DFT results

| Compound | System | Functional | Remark | Transition-state interatomic distance of the H–Cl bond made in the reaction [Å] | Transition-state interatomic distance of the Ta–O bond made in the reaction [Å] | TS bond length of the O–H bond that is cleaved [Å] | TS bond length of the Ta–Cl bond that is cleaved [Å] | Lower bound on the imaginary mode frequency at the first-order saddle point [cm^-1] |
|---|---|---|---|---|---|---|---|---|
| amorphous SiO2 with a surface OH concentration of 4.1 per nm² | reaction O-H* + (O)2TaCl3* → (O)3TaCl2* + HCl (later ligand exchange; following O-H* + TaCl5 → O-TaCl4* + HCl and then O-H* + O-TaCl4* → (O)2TaCl3* + HCl; the grafted Ta is bonded to two O of the surface), A = 1.45 nm² per surface cell | r²SCAN+rVV10 | one patch of a glass that a learned potential made | 1.39 | 2.14 | 1.46 | 2.76 | 308 |